{"compound": "amorphous InGaZnO4 (a-InGaZnO4)", "system": "O atom (of a hydroxyl; neighbours Ga at 1.98 Å (which has 5 O), In at 2.21 Å (5 O), In at 2.54 Å (6 O); H at 0.975 Å; 0.98 Å from the defect) at interstitial H (charge +1; as a hydroxyl; nearest metals Ga at 2.5 Å, In at 2.7 Å, In at 2.8 Å, Ga at 3.1 Å and In at 3.1 Å)", "method": "LAK ΔSCF on r2SCAN geometries", "remark": "a learned potential made the glass; without the cell's charged background, about 0.2 eV higher per unit of positive charge", "ΔEB(O 1s) with respect to the pristine-film O average [eV]": 2.13}